Calculated properties

harmonic transition-state theory on optB88-vdW//rev-vdW-DF2 run on *CH3CH + *O → *CH2CH + *OH on Ru(10-11) (remark: the same calculation in rev-vdW-DF2 missed its lab check on barriers) finished: log10(kf/s⁻¹) at 200 °C, per site at unit coverages = -0.2, log10(kf/s⁻¹) at 300 °C, per site at unit coverages = 2.0, log10(kf/s⁻¹) at 400 °C, per site at unit coverages = 3.6, log10 of the site-normalized backward rate constant in s⁻¹ at unit coverages, 300 °C = 5.3
harmonic transition-state theory on rev-vdW-DF2 run on bond scission of adsorbed CH3CH2C(O)CHCHCCH that gives CH3CHC(O)CHCHCCH* and H* on molybdenum (110) (remark: this method missed its lab check on barriers) finished: decadic logarithm of the forward rate coefficient in s⁻¹ at 200 °C = 8.9, decadic logarithm of the forward rate coefficient in s⁻¹ at 300 °C = 9.5, decadic logarithm of the forward rate coefficient in s⁻¹ at 400 °C = 10.0, log10 of the site-normalized backward rate constant in s⁻¹ at unit coverages, 300 °C = 5.3, log10 of the reactive sticking coefficient at 300 °C = 0.0
harmonic transition-state theory on RPBE//rev-vdW-DF2 run on bond scission of adsorbed SiHCl2 that gives SiHCl* and Cl* on iridium (111) finished: decadic logarithm of the forward rate coefficient in s⁻¹ at 200 °C = 7.2, decadic logarithm of the forward rate coefficient in s⁻¹ at 300 °C = 8.1, decadic logarithm of the forward rate coefficient in s⁻¹ at 400 °C = 8.7, log10 of the site-normalized backward rate constant in s⁻¹ at unit coverages, 300 °C = 7.1